Calculations on gaseous GeFCl⁺ (doublet, cation of: chlorofluorogermylene) with ωB97X-D3(BJ) yield a zero-point vibrational energy (ZPVE) of 0.088 eV.
Calculations on gaseous SnMe3(SiH3)⁺ (doublet, cation of: trimethyl(silyl)tin) with ωB97X-D3(BJ) yield a zero-point vibrational energy (ZPVE) of 3.601 eV.
Calculations on gaseous BF3(thf)⁺ (doublet, in loosely held pieces, cation of: trifluoro(tetrahydrofuran)boron) with ωB97X-D3(BJ) yield a zero-point vibrational energy (ZPVE) of 3.478 eV.
Calculations on gaseous Sr(C5Me5)2⁺ (doublet, cation of: bis(pentamethylcyclopentadienyl)strontium) with ωB97X-D3(BJ) yield a zero-point vibrational energy (ZPVE) of 12.047 eV.
With ωB97X-D3(BJ), we obtain for gaseous ReBr4 (name: rhenium tetrabromide) a zero-point vibrational energy (ZPVE) of 0.089 eV, a harmonic wavenumber of the lowest-frequency vibration of 32 1/cm and a largest harmonic wavenumber of 314 1/cm.
With ωB97X-D3(BJ), we obtain for gaseous SiH3Cl⁻ (doublet, anion of: chlorosilane) (remark: the ion is at best metastable) a zero-point vibrational energy (ZPVE) of 0.617 eV, a harmonic wavenumber of the lowest-frequency vibration of 199 1/cm and a largest harmonic wavenumber of 2139 1/cm.
Calculations on gaseous WH2F3 (name: trifluorodihydridotungsten) with ωB97X-D3(BJ) yield a zero-point vibrational energy (ZPVE) of 0.613 eV, a harmonic wavenumber of the lowest-frequency vibration of 131 1/cm and a largest harmonic wavenumber of 2111 1/cm.
With ωB97X-D3(BJ), we obtain for gaseous Bi(NH2) (name: amidobismuth) a zero-point vibrational energy (ZPVE) of 0.657 eV.